First-principles data

Within ωB97M-V/SMD//B3LYP-D4 with no outer waters, aqueous [Ru(C3H2O4)(H2O)4]⁺ (octahedral, doublet, ligand bound by 2 carboxyl O; ligand, in any protonation state: malonate) is found to have a smallest Wiberg index between ruthenium and a coordinated carboxyl oxygen of 0.45, a largest ruthenium–carboxyl oxygen Wiberg bond order of 0.55, a WBI_min(Ru–OH2) of 0.29 and a max. WBI(Ru–OH2) of 0.38.
Within ωB97M-V/SMD//B3LYP-D4 with no outer waters, the neutral complex [Ru(C2O4)(OH)(H2O)3] in water (octahedral, doublet, ligand bound by 2 carboxyl O; ligand, in any protonation state: oxalate) is found to have a smallest Wiberg index between ruthenium and a coordinated carboxyl oxygen of 0.43, a largest ruthenium–carboxyl oxygen Wiberg bond order of 0.44, a bond order between ruthenium and coordinated OH⁻ from Wiberg analysis of 0.74, a WBI_min(Ru–OH2) of 0.26 and a max. WBI(Ru–OH2) of 0.29.
the monoanion [Ru(C3H2O4)2(H2O)2]⁻ in water solution (octahedral, doublet, ligand bound by 4 carboxyl O; ligand, in any protonation state: malonate) was studied in ωB97M-V/SMD//B3LYP-D4 with no outer waters, where its smallest Wiberg index between ruthenium and a coordinated carboxyl oxygen equals 0.43, its largest ruthenium–carboxyl oxygen Wiberg bond order equals 0.47 and its Wiberg bond order between Ru and coordinated water equals 0.29.
the monoanion [Ru(C10H12N2O8)(H2O)]⁻ in water solution (octahedral, doublet, ligand bound by 2 amine N and 3 carboxyl O; ligand, in any protonation state: ethylenediaminetetraacetate) was studied in ωB97M-V/SMD//B3LYP-D4 with no outer waters, where its smallest Wiberg index between ruthenium and a coordinated carboxyl oxygen equals 0.39, its largest ruthenium–carboxyl oxygen Wiberg bond order equals 0.47, its lowest Wiberg bond order from Ru to the ligand's amine N equals 0.39, its highest Wiberg bond order from Ru to the ligand's amine N equals 0.44 and its Wiberg bond order between Ru and coordinated water equals 0.29.